r2SCAN run on Ba3Cu2Se2F4(102) surface (I4/mmm, No. 139) finished: surface energy = 0.47 J/m²
r2SCAN run on B5C2N5 (Pmma), (100) surface finished: surface energy = 0.05 J/m²
r2SCAN run on Ir10Be3Ga7(115) surface (P4mm, No. 99) finished: surface energy = 1.94 J/m²
r2SCAN run on Li2BaSrSb2(0001) surface (P-3m1, No. 164) finished: surface energy = 0.70 J/m²